compound  symmetry  system  functional  formation energy [eV/atom]  experiment
EuOHCl  No. 186  -  DFT-PBE  -2.05  -
HfMgLi2O4  No. 119  -  r2SCANh  -3.00  -
Na2IrSi3  P63/mmc  -  DFT-r2SCAN  -0.30  -
BaSrCl4O4  No. 31  -  DFT-r2SCAN  -1.72  -
Li7Si2  C2/m  -  DFT-PBE  -0.19  -
BiPaTh  No. 139  -  r2SCAN+rVV10  -0.35  -
Ni2SrSi2  No. 139  no spin  DFT-r2SCAN  -0.56  -
TiO2  No. 227  -  DFT-r2SCAN  -3.15  TiO2 (phase not stated): formation enthalpy = -944.7 kJ/mol, or -3.264 eV/atom (298 K)
SiP2  No. 26  -  r2SCAN+rVV10  -0.14  -
GdHS  P-6m2  -  DFT-r2SCAN  -1.74  -
MnBaO2  No. 123  -  r2SCAN+rVV10  -2.42  -
K3Rh6Ge2Sb4  I4/mmm  -  DFT-PBEsol  -0.45  -
Yb2B3  Cmcm  no spin  DFT-r2SCAN  -0.39  -
BiBaCs  No. 189  -  r2SCAN+rVV10  -0.85  -
SrB2O2F4  No. 14  -  DFT-PBE  -3.07  -
LuLiSe2  No. 166  -  DFT-r2SCAN  -1.91  -